According to PBE+D3(BJ), VSn4S10 (C2/m) (remark: doubtful: the cell's symmetry or starting geometry may have kept it from a lower structure) has a mean distance to the nearest neighbour of 2.511 Å.
According to DFT-PBE, the point defect P_{S} (6-fold site) in FeCsS2 (Imm2) (1 out of 16) has a substitution energy of 1.61 eV.